Calculated properties

Calculations on AsAuSnTe3 in P21/m, no. 11 with r²SCAN with spin–orbit coupling yield a spin splitting of the valence band of 0.00 meV, a valence-band spin-splitting coefficient α of 0.00 eV Å, an energy separation of the spin-split conduction bands of 0.00 meV and a linear spin-splitting coefficient of the conduction band of 0.00 eV Å.

With DFT-r2SCAN, we obtain for AlCu2GaY in Imm2, no. 44 a resistivity–mean free path product along the worst axis of 11.3 ×10⁻¹⁶ Ω m².

With r²SCAN+rVV10, we obtain for C5H4Cl2N2O in Pna21 a closest C–H contact distance of 1.08 Å, a closest C–N contact distance of 1.32 Å, a closest C–O contact distance of 1.35 Å and a closest C–Cl contact distance of 1.72 Å.

Calculations on Cu2Mn3S8Ti in R-3m, no. 166 with DFT-r2SCAN yield a resistivity–mean free path product along the worst axis of 45.5 ×10⁻¹⁶ Ω m² and a spin polarization P of the electric current of 100 %.

With DFT-r2SCAN, we obtain for Cd2V2O7 in P-1 an energy separation ΔE to the next valence band of 0.01 eV.

With r²SCAN+rVV10, we obtain for C6H16N2S4W in P-1 a calculated VBM–CBM gap of 2.54 eV.

Calculations on Cl6LaLi2Na in R3, no. 146 with r²SCAN shifted to the HSE06 gap yield a refractive index at 589 nm (E ⊥ c) of 1.69 and a refractive index n in the crystallographic c direction at λ = 589 nm of 1.68.

With DFT-r2SCAN, we obtain for perovskite-type BNdRh3 a Rh site magnetic moment without 4f moments of 0.22 μ_B.